First-principles data

Q: What does PBEsol on HSE06 geometries give for Ni at the In position in bixbyite In₂O₃ in Ia3̄ (charge 0, spin 1/2, on the In site with 6 O at a mean 2.18 Å, about Ci symmetry, nucleus: Ni with 6 O at 1.96 to 2.18 Å, part of the defect and with the most spin) (remark: not checked against measurements)?
A: The nickel-61 quadrupolar coupling constant CQ is -32.6 MHz.

Task: estimate the DD-PBE0 on HSE06 geometries result for Ni at the Ga position in monoclinic Ga₂O₃ (charge 0, spin 1/2, on the Ga site with 6 O at a mean 2.00 Å, about C1 symmetry, nucleus: Ni with 6 O at 1.89 to 2.12 Å, part of the defect and with the most spin) (remark: not checked against measurements).
Answer: nickel-61 quadrupolar coupling constant CQ -48.7 MHz

Task: estimate the r2SCAN on HSE06 geometries result for Ni on Si's site in 4H-SiC in P63mc (4H polytype, charge -2, spin 1, on the hexagonal site of Si, about C3v symmetry, nucleus: Ni with 4 C at 2.01 to 2.03 Å, part of the defect and with the most spin) (remark: not checked against measurements).
Answer: nickel-61 quadrupolar coupling constant CQ -40.1 MHz